Calculated properties

Ta2MoSi6 (C222) by r2SCAN -> density of states at the Fermi level with spin-orbit coupling 0.26 per eV per atom
SnGe4Te4Se (R3m) by HSE06 -> calculated bandgap 0.75 eV